optB88-vdW//rev-vdW-DF2 run on reaction Rh(cod)(Cp)* → Rh(cyclo[CH2CH2CHCHCH2CHCHCH])(Cp)* + H* on Rh(111) precovered with 7.6 O per nm², 1.57 nm² cell, cod: 1,5-cyclooctadiene (remark: the same calculation in rev-vdW-DF2 missed its lab check on clean surfaces' barriers; the layer rearranges into a higher form than its reference, and a lower one may exist; the search may have missed a lower arrangement of the layer; any barrier to entering the layer is left out) finished: saddle-point energy with respect to the gaseous reactant = -0.71 eV